Calculated properties

When an O atom (neighbours Ga at 1.83 Å (which has 3 O), Ga at 1.87 Å (4 O), Zn at 1.89 Å (4 O); 3.31 Å from the defect) at an O vacancy (charge +1; the missing O was bonded to 3 Ga and 1 Zn; nearest metals Ga at 1.6 Å, Zn at 2.2 Å, Ga at 2.5 Å, Ga at 2.5 Å and Ga at 3.2 Å) in amorphous gallium zinc oxide with an atomic Ga:Zn ratio of 5:1 is calculated with LAK on r2SCAN geometries (remark: not checked against measurements; a learned potential made the glass; this form is never the stable one in HSE06), the isotropic ¹⁷O hyperfine constant a_iso is -52.4 MHz, the principal ¹⁷O hyperfine coupling constant of smallest magnitude is -41.0 MHz, the intermediate-magnitude principal value of the ¹⁷O hyperfine tensor is -41.2 MHz and the ¹⁷O hyperfine coupling A_zz (largest-magnitude principal value) is -74.8 MHz.
When the dissociative attachment process e + HfF(OH)₃ → F⁻ + Hf(OH)₃ in the gas phase is calculated with B2GP-PLYP-D3(BJ)//ωB97X-D3(BJ) (remark: not checked against measurements), the thermochemical threshold at 0 K is 3.57 eV.
When an O atom (bonded to 1 In, 1 Ga and 2 Zn; 3.25 Å from the defect) at an O vacancy (charge +2; the missing O was bonded to 1 Ga and 2 Zn; nearest metals Zn at 2.4 Å, Zn at 2.5 Å, Ga at 3.0 Å, Zn at 3.6 Å and Zn at 3.6 Å) in a-InGaZnO (In:Ga:Zn = 1:1:2) is calculated with r²SCAN (remark: such values missed their lab check; a learned potential made the glass), the ¹⁷O C_Q is -3.09 MHz and the EFG asymmetry parameter η is 0.42.
We ran HSE06-D3(BJ)//r2SCAN+rVV10 on the reaction [C4H10O2Si]H* + HfCl4 → [C4H10O2Si]HfCl3* + HCl at a full inhibitor layer of butyltrihydroxysilane (bound by Si(nBu)(OH)3 + H* → SiC4H11O2* + H2O; 2.8 per nm²), less one molecule per cell, on OH-terminated amorphous SiO₂ (4.1 OH nm⁻²) (slab cell with a surface area of 1.45 nm²) (remark: not checked against measurements; one patch of a glass that a learned potential made; the slab has a lower form) and found that its transition-state energy relative to the separated reactants is -0.93 eV, its activation energy from the adsorbed state is 0.82 eV, its energy change of reaction from isolated reactants to adsorbed products is -1.03 eV and its reaction energy between isolated reactants and isolated products is -0.73 eV.
We ran GGA-PBEsol on the band of the antisymmetric Si-H stretch of SiH3 bonded to Si (one mode per cell) at the reacting site before the step SiH3* → SiH* + H2(g) (at two bonded surface atoms (Si-SiH3 and Si-H)) on H/Si(110) (H-capped everywhere but the reacting site) (A_cell = 1.3 nm²) (remark: not checked against measurements; rough, from few k-points) and found that its per-cell infrared absorption intensity summed over x and y in the surface plane is 120 km/mol.
When an isolated slab with 6 metal-atom layers built from bulk P42/nmc ZrO₂ in the (001) orientation (ε_∥ = -3% (biaxial), both faces clean, (hkl) in the 3.6 × 3.6 × 5.2 Å setting) is calculated with one-shot HSE06 on r2SCAN+rVV10 orbitals and geometries (remark: not checked against measurements), the surface energy σ (mean of both faces, relative to the equally strained crystal) is 1.19 J m⁻², the energy above the unstrained bulk P21/c phase is 500.1 meV per cation and the relative energy of the identically strained bulk counterpart (unstrained monoclinic P21/c bulk taken as zero) is 198.2 meV per cation.
We ran DD-r2SCAN on a complex of P at the Si position and interstitial H in 4H-CSi (hexagonal Si site, spin moment 0 μB in charge state +2 and 1 μB in charge state +1, metastable in charge state +2) (remark: one charge is never the lowest (negative U); the pair isn't bound at some charges) and found that its (+1/+2) double donor level above the valence band is 1.68 eV and its (+1/+2) double donor level below the conduction band is 1.82 eV.
We ran r²SCAN on a complex of Si at the Ga position and interstitial H in zinc-blende AsGa (space group No. 216) (q = 0) and found that its 3-atom average of the As net atomic charge (Bader) at 2.5 Å from the defect center is -0.76 e, its 3-atom average of the Ga net atomic charge (Bader) at 3.0 Å from the defect center is 0.68 e, its 4-atom average of the As net atomic charge (Bader) at 3.6 Å from the defect center is -0.66 e and its 5-atom average of the Ga net atomic charge (Bader) at 4.3 Å from the defect center is 0.67 e.
We ran r²SCAN on tetragonal (P42/nmc) ZrO2 with Ge on 6.25% of the cation sites and uncompensated vacancies on 3.12% of the O sites (stress-free, one quasi-random Zr30Ge2O62 cell) (remark: the same calculation in r2SCAN+rVV10 missed its lab check) and found that its mean strain-clamped static permittivity, electronic plus ionic is 42.2, its smallest eigenvalue of the static ε_r tensor at zero strain change is 19.9, its intermediate principal value of the clamped static dielectric tensor is 49.7 and its highest principal component of the static clamped-strain permittivity is 57.1.
When Ge-substituted Pca2₁ Hf₀.₅Zr₀.₅O₂, 6.25% of cation sites (ε_xx = ε_yy = -2% referred to the polar phase's (001) plane, this phase's own lowest-energy orientation, one SQS realization, Hf₁₅Zr₁₅Ge₂O₆₄) is calculated with HSE06 on r2SCAN+rVV10 geometries (remark: not checked against measurements), the highest occupied level relative to that of the polar Pca2_1 film, aligned at the anions is -0.05 eV and the CBM position referenced to the CBM of the polar Pca21 film, using anion alignment is -0.05 eV.
When a Zn atom (bonded to 4 O; 3.11 Å from the defect) at an O vacancy holding one H (charge +1; as H on metal; the missing O was bonded to 2 Ga and 1 Zn; nearest metals Ga at 1.7 Å, Zn at 2.9 Å, Ga at 3.0 Å, Zn at 3.4 Å and Zn at 3.4 Å) in amorphous gallium zinc oxide with an atomic Ga:Zn ratio of 1:2 is calculated with r²SCAN (remark: such values missed their lab check; a learned potential made the glass), the ⁶⁷Zn quadrupolar coupling constant C_Q is -18.2 MHz and the EFG asymmetry parameter η is 0.47.
When dissociative electron ionisation of an isolated TeCl molecule (products: Te, Cl⁺, 2 e⁻) is calculated with B2GP-PLYP-D3(BJ)//ωB97X-D3(BJ) (remark: not checked against measurements), the thermochemical threshold at 0 K is 15.46 eV.
We ran B2GP-PLYP-D3(BJ)//ωB97X-D3(BJ) on the dissociative attachment process e + NH₂OH → H⁻ + HONH in the gas phase (parent molecule: hydroxylamine) (remark: not checked against measurements) and found that its thermochemical threshold at 0 K is 2.97 eV.
When an ordered alloy with Zn on 1 of 8 Al sites in AlN (space group P63mc) (wurtzite structure, neutral Al7ZnN8 cell of symmetry P3m1, in tension along [0001], other stresses relaxed) is calculated with r²SCAN, the lateral strain ε_lat parallel to [21̄1̄0] at 1% axial extension is -0.3 %, the lateral strain ε_lat parallel to [21̄1̄0] at 2.5% axial extension is -0.5 %, the lateral strain ε_lat parallel to [21̄1̄0] at 5% axial extension is -0.9 %, the lateral strain ε_lat parallel to [21̄1̄0] at 7.5% axial extension is -1.2 %, the lateral strain ε_lat parallel to [21̄1̄0] at 10% axial extension is -1.4 % and the lateral strain ε_lat parallel to [21̄1̄0] at 12.5% axial extension is -1.5 %.
We ran RPBE//rev-vdW-DF2 on the reaction IrF2* + H* → IrF* + HF* on Ir(211) precovered with 3.7 N per nm² (1.09 nm² cell) (remark: this method puts whole depositions too far uphill; an adsorbed state may be short-lived) and found that its ΔE_rxn (species adsorbed separately) is -0.55 eV.
When the gas-phase reaction ZrCp(OH)3 → ZrCp(OH)2 + OH is calculated with ωB97M-V//PBE0-D3(BJ) (remark: not checked against measurements), the enthalpy of bond dissociation at 298 K is 489.5 kJ/mol, the ΔG (298 K, 1 bar) is 453 kJ/mol, the ΔG (500 K, 1 bar) is 429 kJ/mol and the ΔG (700 K, 1 bar) is 405 kJ/mol.